gallium zinc oxide (amorphous, 5 Ga per 1 Zn), O atom (bonded to 3 Ga; 3.68 Å from the defect) at an O vacancy holding one H (charge +1; as H on metal; the missing O was bonded to 2 Ga and 2 Zn; nearest metals Ga at 1.9 Å, Zn at 2.0 Å, Zn at 2.3 Å, Ga at 2.4 Å and Ga at 3.2 Å); DFT-r2SCAN (remark: not checked against measurements; a learned potential made the glass; without the cell's charged background, about 0.2 eV higher per unit of positive charge; with the core hole its sign may differ); initial-state O 1s binding-energy shift (relative to its element's mean in the defect-free film): -0.20 eV; initial-state O 1s binding-energy shift (relative to the same atom without the defect): 0.04 eV
AlB2-type CaGa2 (space group P6/mmm), r2SCAN structure; HSE06 + Boltzmann transport with a constant mean free path (remark: the same calculation in r2SCAN missed its lab check; the lattice has imaginary phonons at 295 K in one or more functionals); apparent carrier density from the size of the mean Hall coefficient at 295 K: 2.06 ×10²² cm⁻³; Hall mobility at 295 K per nm of mean free path: 1.85 cm²/(V s)
silicon-germanium bond oxidation by an aqueous etchant of H2O2 plus NH3 in the SiH2(GeH3)-GeH3 cluster used to model SiGe, 1 mol dm⁻³ preassociated etchant, 3 further water molecules treated explicitly, oxidation in more than one elementary step; ωB97M-V/SMD//B3LYP-D4 (remark: this method missed its lab check); Gibbs energy of the reactant complex relative to the separated reactants (25 °C): 27.5 kJ/mol; Gibbs energy of the first transition state relative to the separated reactants (Si-O forms, 25 °C): 59.0 kJ/mol; Gibbs energy of the intermediate relative to the separated reactants (adduct, 25 °C): 50.3 kJ/mol; Gibbs energy of the second transition state relative to the separated reactants (Ge-O forms, Si-Ge breaks, O-O breaks and 2 H transfers, 25 °C): 90.7 kJ/mol; Gibbs energy of the product complex relative to the separated reactants (25 °C): -388.3 kJ/mol
reaction PhEt* + O* → cyclo[C(CH2CH2)CHCHCHCHCH]* + OH* on Ru(10-15), PhEt: ethylbenzene; harmonic transition-state theory on optB88-vdW//rev-vdW-DF2 (remark: the same calculation in rev-vdW-DF2 missed its lab check on barriers); log10 of the forward rate constant in s⁻¹ (200 °C, per site at unit coverages): -3.7; log10 of the forward rate constant in s⁻¹ (300 °C, per site at unit coverages): -1.0; log10 of the forward rate constant in s⁻¹ (400 °C, per site at unit coverages): 1.0; log10 of the backward rate constant in s⁻¹ (300 °C, per site at unit coverages): -0.2
hydrogenated amorphous silicon nitride (SiN:H) with 20% H (modelled as Si44N62H26), one CH4 molecule; transition-state theory on PBE0-D3(BJ) on r2SCAN+rVV10 geometries (remark: not checked against measurements; the glass is a bond-switching model; uncertain by an order of magnitude or more; a real film may be far more permeable); log10 of the permeability in mol/(m s Pa) (dilute gas, 25 °C, median over 5 cells): -76.9; log10 of the permeability in mol/(m s Pa) (dilute gas, 200 °C, median over 5 cells): -54.4; log10 of the permeability in mol/(m s Pa) (dilute gas, 400 °C, median over 5 cells): -42.9
N DB (backed by 2 Si) near the Si(001)/nitrided SiO2 interface, 1.9 Å into the amorphous SiO2 from interface 2, total charge 0, reaction: N-H + H′2 → N-H′ + HH′; HSE06 + transition-state theory with a kT/h prefactor (remark: one path at one site in one model; this method missed its lab check); log10 of the zero-point-corrected forward rate per second (at 125 °C): -32.4; log10 of the zero-point-corrected forward rate per second (at 400 °C): -13.6; log10 of the zero-point-corrected reverse rate per second (at 125 °C): -32.4; log10 of the zero-point-corrected reverse rate per second (at 400 °C): -13.7
gaseous ZnHEt, name: ethylhydridozinc; binary-encounter-Bethe (BEB) theory on Hartree-Fock orbitals with an ωB97M-V threshold (remark: not checked against measurements); peak total electron-impact ionization cross section: 9.00 Å²; electron energy at the peak of the ionization cross section: 75 eV
amorphous In-Ga-Zn-O (In:Ga:Zn = 2:1:2), Zn atom (bonded to 4 O; 3.89 Å from the defect) at an O vacancy (charge 0; the missing O was bonded to 3 In; nearest metals In at 1.8 Å, In at 1.9 Å, In at 2.5 Å, In at 3.2 Å and Zn at 3.5 Å); DFT-r2SCAN (remark: such values missed their lab check; a learned potential made the glass); quadrupole coupling C_Q of ⁶⁷Zn: 25.2 MHz; field-gradient asymmetry η: 0.76